Computed values

At the r2SCAN molecular dynamics level, the recoil ejection of SiHF from the surface of (110) face of silicon with every top atom singly terminated by hydrogen and a subsequent HF loading of 0.8 nm⁻² (SiHF with 2 Si-Si bonds to the surface given 6.557 eV of translational energy straight out along the normal, its Si starting 1.45 Å under the highest atom, single run in a 1.25 nm² cell at 0 K) shows a greatest force pulling the SiHF back of 3.58 eV/Å, a rise of the SiHF at the greatest force of 1.22 Å, an angle of its flight from the normal (as the SiHF comes clear) of 14 degrees, a kinetic energy of its lateral motion (as the SiHF comes clear) of 0.02 eV, a kinetic energy of its rotation and vibration (as the SiHF comes clear) of 0.00 eV and a kinetic energy of the slab (as the SiHF comes clear) of 0.68 eV.